First-principles data

Within r2SCAN + transition-state theory with r2SCAN vibrations, Al vacancy in CuAl2 in I4/mcm (remark: this method missed its lab check on diffusion in compounds) is found to have a base-10 logarithm of the c-axis defect diffusivity in cm²/s at 300 °C of -7.4.
Within scalar-relativistic CCSD(T), a free pair of neutral hydrogen and lithium atoms (most stable electronic state found, E = 0 for the dissociated atoms) (remark: not checked against measurements) is found to have an interaction energy at a separation of 0.5 Å of 18.51 eV, an interaction energy at a separation of 0.6 Å of 11.71 eV, an interaction energy at a separation of 0.7 Å of 7.049 eV, an interaction energy at a separation of 0.8 Å of 3.812 eV, an interaction energy at a separation of 0.9 Å of 1.571 eV and an interaction energy at a separation of 1 Å of 0.033 eV.